At the TASK level, O vacancy with added S near the amorphous HfO2/amorphous InGa3Zn2O8 interface (a-HfO2 side of interface 1, d = 0.2 Å) (remark: one site in one model; a metastable level in HSE06; the passivant doesn't stay bonded at the defect; the defect moves or rebonds away from this site; includes a wider rearrangement of the stack; the same calculation in HSE06 missed its lab check) shows a thermodynamic transition level ε(+5/+4) relative to the valence band maximum of amorphous InGa3Zn2O8 of 1.10 eV.
At the r2SCAN meta-GGA level, interstitial Cu near the interface of amorphous Al2O3 on amorphous InGa3Zn2O8 (1.0 Å into the amorphous InGa3Zn2O8 from interface 2, bonded to 4 O at charge +3, bonded to 2 O at charge +1) (remark: one site in one model; the glass itself may hold the carrier; includes a wider rearrangement of the stack; the defect moves or rebonds away from this site; not converged with the cell's size) shows a thermodynamic transition level ε(+3/+2) relative to the valence band maximum of amorphous InGa3Zn2O8 of 0.16 eV.